DFT results

- 4H-SiC, Al-Mg pair (Al_Si–Mg_Si), minimum-energy configuration at every charge state: HSE06 hybrid DFT (remark: the pair may not be bound; not checked against measurements) change in defect formation energy at -1.5% volumetric strain under hydrostatic deformation, charge state -2, Fermi level at the VBM 254 meV, change in defect formation energy at +1.5% volumetric strain under hydrostatic deformation, charge state -2, Fermi level at the VBM -253 meV, strain-induced shift in formation energy under -2% in-plane biaxial strain on (001), q = -2, E_F = E_VBM 457 meV, strain-induced shift in formation energy under +2% in-plane biaxial strain on (001), q = -2, E_F = E_VBM -856 meV, change in defect formation energy at -1% strain under uniaxial stress along [100] for charge state -2, most favorable orientation, Fermi level at the VBM -28 meV, change in defect formation energy at +1% strain under uniaxial stress along [100] for charge state -2, most favorable orientation, Fermi level at the VBM -229 meV
- Al3Sc in Pm-3m, randomly placed Ar atoms on Sc sites, 5.8 per 100 lattice sites, or 23% of the Sc sites: DFT (PBEsol) (remark: many defects may have changed form on relaxing) shortest Ar–Ar distance 2.73 Å, d_min(Ar–Sc) 3.29 Å, d_min(Ar–Al) 2.36 Å, shortest Sc–Sc distance 3.72 Å, d_min(Sc–Al) 2.75 Å, shortest Al–Al distance 2.46 Å
- the reaction Mo(CO)5* → Mo(CO)4* + CO* on Mo/N-terminated β-Mo2N(001): harmonic transition-state theory on r2SCAN+rVV10//rev-vdW-DF2 (remark: the same calculation in rev-vdW-DF2 missed its lab check on barriers; a bond is so stretched that an adsorbate may be little more than its pieces; a ligand is bound by another atom than usual; only an estimate, as no saddle converged) log10(k_rev/s⁻¹) at 300 °C, per site at unit coverages 11.4
- clean monoclinic ZrO₂(1̄11), ordered monolayer of the sulfonic acid C10H5F17O3S (R-SO3H → RSO3* + H*, R = 1H,1H,2H,2H-perfluorodecyl, H* on a surface anion), packing density 3.38 molecules/nm², 3 per supercell: rev-vdW-DF2 (remark: not checked against measurements) grafting energy per molecule from the vapour onto the ungrafted surface (favourable when negative) -3.26 eV, area-normalised energy of reaction between the uncoated substrate and the vapour (negative when exothermic) -11.0 eV/nm²